Task: estimate the ωB97X-D3(BJ) result for the transition state of the gas-phase abstraction Zr(N(CH3)2)4 + CH3 → Zr(CH3NCH2)(N(CH3)2)3 + CH4 (doublet pathway).
Answer: magnitude of the imaginary frequency 1467 cm-1, total Hirshfeld charge on the first reactant's atoms 0.06 e and net spin population on the first reactant's atoms 0.45

Q: What does ωB97X-D3(BJ) give for the transition state for the gas-phase silylation reaction In(CH3)3 + Si2Cl6 → In(SiCl3)(CH3)2 + SiCl3CH3 (singlet PES, step 2/2)?
A: The magnitude of the imaginary frequency is 63 cm-1, the In-Cl distance (additional bond between the two reactants) is 2.56 Å, the In-Cl Mayer bond order (additional bond between the two reactants) is 0.45 and the total Hirshfeld charge on the first reactant's atoms is 0.34 e.

Task: estimate the ωB97X-D3(BJ) result for the transition structure for forming Zn(C2H4)(C2H5) and NH3 from Zn(C2H5)2 and NH2 by gas-phase abstraction (doublet pathway).
Answer: magnitude of the imaginary frequency 1358 cm-1, Zn-N distance (additional bond between the two reactants) 1.98 Å, Zn-N Mayer bond order (additional bond between the two reactants) 0.64, total Hirshfeld charge on the first reactant's atoms 0.11 e and net spin population on the first reactant's atoms 0.87

Q: What does ωB97X-D3(BJ) give for the transition state of the gas-phase oxygen transfer Ir(C2H4)(acac) + N2O → IrO(C2H4)(acac) + N2 (singlet path; acac: acetylacetonate) (remark: spin-contaminated)?
A: The magnitude of the imaginary frequency is 1294 cm-1, the Ir-N distance (shorter additional bond between the two reactants) is 2.86 Å, the Ir-N Mayer bond order (shorter additional bond between the two reactants) is 0.15, the Ir-N distance (longer additional bond between the two reactants) is 3.67 Å, the Ir-N Mayer bond order (longer additional bond between the two reactants) is 0.15 and the total Hirshfeld charge on the first reactant's atoms is 0.07 e.

Task: estimate the ωB97X-D3(BJ) result for the gas-phase TS for protolytic formation of SnCl2F2 from SnCl3F and HF with release of HCl (singlet PES).
Answer: magnitude of the imaginary frequency 565 cm-1 and total Hirshfeld charge on the first reactant's atoms 0.03 e

Q: What does ωB97X-D3(BJ) give for the transition state of the gas-phase ligand exchange WH(CH3)5 + AlH3 → WH2(CH3)4 + AlH2(CH3) (singlet path)?
A: The magnitude of the imaginary frequency is 217 cm-1, the W-Al distance (additional bond between the two reactants) is 2.71 Å, the W-Al Mayer bond order (additional bond between the two reactants) is 0.53, the H-Al distance (additional bond between the two reactants) is 1.78 Å, the H-Al Mayer bond order (additional bond between the two reactants) is 0.29 and the total Hirshfeld charge on the first reactant's atoms is 0.03 e.

Task: estimate the ωB97X-D3(BJ) result for the transition state of the gas-phase protolysis SiH3N(CH3)2 + (CH3)2NNH2 → SiH2(N(CH3)2)(NHN(CH3)2) + H2 (singlet PES).
Answer: magnitude of the imaginary frequency 1404 cm-1, Si-H distance (additional bond between the two reactants) 1.92 Å, Si-H Mayer bond order (additional bond between the two reactants) 0.17 and total Hirshfeld charge on the first reactant's atoms -0.15 e

Q: What does ωB97X-D3(BJ) give for the transition state of the gas-phase abstraction VCl4 + CH3 → VCl3 + CH3Cl (triplet path)?
A: The magnitude of the imaginary frequency is 540 cm-1, the V-C distance (additional bond between the two reactants) is 3.83 Å, the V-C Mayer bond order (additional bond between the two reactants) is 0.15, the total Hirshfeld charge on the first reactant's atoms is -0.09 e and the net spin population on the first reactant's atoms is 1.23.

Q: What does ωB97X-D3(BJ) give for the transition state of the gas-phase protolysis W(CH3)4(OH)2 + H2O → W(CH3)3(OH)3 + CH4 (singlet path)?
A: The magnitude of the imaginary frequency is 1262 cm-1 and the total Hirshfeld charge on the first reactant's atoms is 0.05 e.

Task: estimate the ωB97X-D3(BJ) result for the gas-phase TS for protolytic formation of Ti(PH2)F3 from TiF4 and PH3 with release of HF (singlet PES).
Answer: magnitude of the imaginary frequency 813 cm-1 and total Hirshfeld charge on the first reactant's atoms -0.15 e

Q: What does ωB97X-D3(BJ) give for the transition state of the gas-phase ligand exchange SiH2(CH2CH3)(N(CH3)2) + Zn(C2H5)2 → SiH(CH2CH3)2(N(CH3)2) + ZnH(C2H5) (singlet path)?
A: The magnitude of the imaginary frequency is 249 cm-1, the Si-Zn distance (additional bond between the two reactants) is 2.45 Å, the Si-Zn Mayer bond order (additional bond between the two reactants) is 0.23, the N-Zn distance (additional bond between the two reactants) is 2.12 Å, the N-Zn Mayer bond order (additional bond between the two reactants) is 0.35 and the total Hirshfeld charge on the first reactant's atoms is -0.05 e.

Task: estimate the ωB97X-D3(BJ) result for the transition state of the gas-phase protolysis InCp + CH3OH → In(CH3O) + CpH (singlet PES).
Answer: magnitude of the imaginary frequency 1007 cm-1 and total Hirshfeld charge on the first reactant's atoms 0.13 e

Q: What does ωB97X-D3(BJ) give for the TS for the homogeneous vapor-phase exchange of ligands that converts TaH2I3 and AlH3 into TaH3I2 and AlH2I (singlet PES)?
A: The magnitude of the imaginary frequency is 167 cm-1, the Ta-Al distance (additional bond between the two reactants) is 2.84 Å, the Ta-Al Mayer bond order (additional bond between the two reactants) is 0.40, the H-Al distance (additional bond between the two reactants) is 1.84 Å, the H-Al Mayer bond order (additional bond between the two reactants) is 0.27 and the total Hirshfeld charge on the first reactant's atoms is 0.06 e.

Task: estimate the ωB97X-D3(BJ) result for the transition state of the gas-phase ligand exchange Cu(acac)2 + Si2H6 → CuH(acac) + CH3C(O)CHC(CH3)OSiH2SiH3 (doublet path; acac: acetylacetonate).
Answer: magnitude of the imaginary frequency 66 cm-1, Cu-Si distance (additional bond between the two reactants) 2.77 Å, Cu-Si Mayer bond order (additional bond between the two reactants) 0.25, total Hirshfeld charge on the first reactant's atoms 0.24 e and net spin population on the first reactant's atoms 0.84

Q: What does ωB97X-D3(BJ) give for the transition state of the gas-phase oxidative addition Rh(EtCp) + HI → RhH(EtCp)I (triplet pathway)?
A: The magnitude of the imaginary frequency is 519 cm-1, the total Hirshfeld charge on the first reactant's atoms is -0.15 e and the net spin population on the first reactant's atoms is 1.89.

Q: What does ωB97X-D3(BJ) give for the gas-phase TS for protolytic formation of Pt(CH3O)(CH3)(CO)2 from Pt(CH3)2(CO)2 and CH3OH with release of CH4 (singlet PES)?
A: The magnitude of the imaginary frequency is 1433 cm-1 and the total Hirshfeld charge on the first reactant's atoms is 0.20 e.

Task: estimate the ωB97X-D3(BJ) result for the transition state of the gas-phase abstraction Ti(N(CH3)2)2Cl2 + SiH3 → Ti(N(CH3)2)2Cl + SiH3Cl (doublet path).
Answer: magnitude of the imaginary frequency 148 cm-1, Ti-Si distance (additional bond between the two reactants) 2.70 Å, Ti-Si Mayer bond order (additional bond between the two reactants) 0.47, total Hirshfeld charge on the first reactant's atoms -0.03 e and net spin population on the first reactant's atoms 0.68

Q: What does ωB97X-D3(BJ) give for the transition state of the gas-phase oxidative addition Ru(cod)(CO)2 + CH4 → RuH(CH3)(cod)(CO)2 (singlet path; cod: 1,5-cyclooctadiene)?
A: The magnitude of the imaginary frequency is 1005 cm-1 and the total Hirshfeld charge on the first reactant's atoms is 0.09 e.

Task: estimate the B3LYP-D4/C-PCM result for the first transition state in the aqueous cleavage of the Ta-O bond of TaO(OH)2-OTaO(OH)2 (a cluster model of Ta2O5) by NH2OH (by its O) (3 further explicit waters, etchant at 1 mol/L, a path on which the metal first binds the new group; at this point: Ta-O forms and H transfer).
Answer: magnitude of the imaginary frequency 100 cm-1 and Ta-O distance (forming bond) 3.206 Å

Q: What does ωB97X-D3(BJ) give for the transition state of the gas-phase ligand exchange Al(CH3CH(CH3)O)(CH3)2 + GeH4 → AlH(CH3CH(CH3)O)(CH3) + GeH3CH3 (singlet PES)?
A: The magnitude of the imaginary frequency is 384 cm-1, the Al-Ge distance (additional bond between the two reactants) is 2.70 Å, the Al-Ge Mayer bond order (additional bond between the two reactants) is 0.31 and the total Hirshfeld charge on the first reactant's atoms is -0.04 e.

Q: What does ωB97X-D3(BJ) give for the gas-phase oxidative-addition TS for PtCl2(CO)2 + HF → PtHCl2F(CO)2 (singlet PES)?
A: The magnitude of the imaginary frequency is 1303 cm-1 and the total Hirshfeld charge on the first reactant's atoms is 0.16 e.

Q: What does ωB97X-D3(BJ) give for the transition state of the gas-phase protolysis SiH(N(CH3)2)3 + HCl → SiHCl(N(CH3)2)2 + HN(CH3)2 (singlet PES)?
A: The magnitude of the imaginary frequency is 97 cm-1 and the total Hirshfeld charge on the first reactant's atoms is 0.17 e.

Task: estimate the ωB97X-D3(BJ) result for the gas-phase TS for protolytic formation of MoClI4 from MoCl2I3 and HI with release of HCl (doublet pathway).
Answer: magnitude of the imaginary frequency 576 cm-1, total Hirshfeld charge on the first reactant's atoms -0.03 e and net spin population on the first reactant's atoms 0.99

Q: What does ωB97X-D3(BJ) give for the gas-phase protolysis transition state [HfCl4···CH3CH(CH3)OH]‡ leading to Hf(CH3CH(CH3)O)Cl3 + HCl (singlet PES)?
A: The magnitude of the imaginary frequency is 338 cm-1 and the total Hirshfeld charge on the first reactant's atoms is -0.05 e.

Q: What does ωB97X-D3(BJ) give for the transition state of the gas-phase protolysis Ru(CH3)Cp(CO)2 + CH3OH → Ru(CH3O)Cp(CO)2 + CH4 (singlet PES, step 1/2)?
A: The magnitude of the imaginary frequency is 1288 cm-1, the C-O distance (additional bond between the two reactants) is 1.59 Å, the C-O Mayer bond order (additional bond between the two reactants) is 0.54 and the total Hirshfeld charge on the first reactant's atoms is -0.13 e.

Task: estimate the B3LYP-D4/C-PCM result for the first transition state in the aqueous cleavage of the Mo-O bond of MoO2(OH)-OMoO2OH (a cluster model of MoO3) by two HF (3 further explicit waters, etchant at 1 mol/L, its parts already together, a path on which the metal first binds the new group; at this point: Mo-F forms).
Answer: magnitude of the imaginary frequency 85 cm-1

Q: What does ωB97X-D3(BJ) give for the transition state of the gas-phase oxidative addition Rh(acac)(cod) + SiH2Cl2 → Rh(SiH2Cl)(acac)(cod)Cl (singlet path; acac: acetylacetonate, cod: 1,5-cyclooctadiene)?
A: The magnitude of the imaginary frequency is 60 cm-1, the O-Si distance (additional bond between the two reactants) is 2.05 Å, the O-Si Mayer bond order (additional bond between the two reactants) is 0.40 and the total Hirshfeld charge on the first reactant's atoms is 0.21 e.

Task: estimate the ωB97X-D3(BJ) result for the transition state of the gas-phase addition MoO2Cl2 + SiH3N(CH3)2 → MoO(N(CH3)2)(SiH3O)Cl2 (singlet PES).
Answer: magnitude of the imaginary frequency 185 cm-1 and total Hirshfeld charge on the first reactant's atoms -0.02 e

Task: estimate the ωB97X-D3(BJ) result for the transition state of the gas-phase silylation Ir(acac)(cod) + SiH2Cl2 → Ir(SiHCl2)(cod) + Hacac (singlet path, step 2 of 2; Hacac: acetylacetone (enol), acac: acetylacetonate, cod: 1,5-cyclooctadiene).
Answer: magnitude of the imaginary frequency 86 cm-1, Ir-H distance (additional bond between the two reactants) 1.57 Å, Ir-H Mayer bond order (additional bond between the two reactants) 0.79 and total Hirshfeld charge on the first reactant's atoms 0.15 e

Task: estimate the ωB97X-D3(BJ) result for the gas-phase oxidative-addition TS for NiCl2 + CH4 → NiH(CH3)Cl2 (triplet pathway).
Answer: magnitude of the imaginary frequency 242 cm-1, total Hirshfeld charge on the first reactant's atoms -0.17 e and net spin population on the first reactant's atoms 1.41

Task: estimate the ωB97X-D3(BJ) result for the transition state of the gas-phase protolysis Rh(C2H4)2(acac) + N2H4 → Rh(NH2NH)(C2H4)2 + Hacac (singlet path; Hacac: acetylacetone (enol), acac: acetylacetonate).
Answer: magnitude of the imaginary frequency 93 cm-1 and total Hirshfeld charge on the first reactant's atoms 0.10 e

Task: estimate the ωB97X-D3(BJ) result for the gas-phase TS for protolytic formation of SiClF3 from SiClF2CH3 and HF with release of CH4 (singlet PES).
Answer: magnitude of the imaginary frequency 977 cm-1, Si-H distance (additional bond between the two reactants) 1.80 Å, Si-H Mayer bond order (additional bond between the two reactants) 0.15 and total Hirshfeld charge on the first reactant's atoms 0.04 e